formula, space group, theory, mean distance from Zn to its 8 nearest neighbours [Å]
V3Co6Zn2Ga, Immm, r²SCAN, 2.469